crystal	symmetry	functional	formation energy from the elements [eV per atom]
FePd<sub>4</sub>Cu<sub>4</sub>	I4/mmm	r2SCAN meta-GGA	-0.11
K<sub>2</sub>Mg<sub>2</sub>TeO<sub>6</sub>	C2/m	r2SCAN meta-GGA	-2.10
Ti<sub>4</sub>GaAs	P4/mcc	r2SCAN meta-GGA	-0.60
Tl<sub>2</sub>ReF<sub>7</sub>	C2/c	r2SCAN meta-GGA	-2.27
TbRu3B2	P6/mmm	r2SCAN meta-GGA	-0.52
KAgCrO<sub>4</sub>	P2<sub>1</sub>/m	r2SCAN meta-GGA	-1.62
AgInGa<sub>6</sub>	Pmm2	r2SCAN meta-GGA	0.09
TlMoO2(PO4)	Fddd	r2SCAN meta-GGA	-2.07
Y<sub>5</sub>SiS<sub>5</sub>	C2/m	r2SCAN meta-GGA	-2.13
Pd2TiGe	I4/mmm	r2SCAN meta-GGA	-0.59
Na<sub>4</sub>PuMo<sub>4</sub>O<sub>16</sub>	I4<sub>1</sub>/a	r2SCAN+U	-2.28
Sr2Ag3Zn4Al	P-4m2	r2SCAN meta-GGA	-0.22
Rb<sub>2</sub>LiAg<sub>3</sub>F<sub>12</sub>	R-3	r2SCAN meta-GGA	-1.92
KZn2NpCl8 (potassium zinc neptunium chloride)	R-3	r2SCAN+U	-1.83
KCrP<sub>4</sub>O<sub>12</sub>	C2/m	r2SCAN+U	-2.47
MgMn<sub>2</sub>(PO<sub>4</sub>)<sub>2</sub>	Amm2	r2SCAN+U	-2.52